DFT results

Within r²SCAN, Sr₄GeSiB₄O₁₄ (space group P1) is found to have a shear modulus of 61 GPa and a Young's modulus of 153 GPa.